CK2O7SiSn (P21/m, no. 11) by PBEsol -> formation enthalpy -2.06 eV atom⁻¹
CdIn2HfO6 (P-6m2) by PBEsol -> formation enthalpy -1.87 eV atom⁻¹
Cu3Mg2O5 (Imm2, no. 44) by PBEsol -> formation enthalpy -1.33 eV atom⁻¹
GeO8Zr3 (C2/m, no. 12) by PBEsol -> formation enthalpy -2.97 eV atom⁻¹